Calculations on (0001) cleavage with Zn replacing Ru atoms at the fracture plane in Ru [P63/mmc] (1 Zn per 4 primitive in-plane unit cells (planar density 3.95 × 10¹⁴ cm⁻²), electrically neutral cell, fracture plane between layers initially 2.13 Å apart) with r²SCAN+rVV10 on r²SCAN geometries (remark: the same calculation in r2SCAN missed its lab check; r2SCAN probably overstates the clean faces' magnetism) yield a change in the relaxed work of separation per Zn atom (its segregation energy from the crystal to the new surface, negative if it embrittles) of -1.32 eV and a relative change in the relaxed work of separation (from the pure crystal's) of -12.8 %.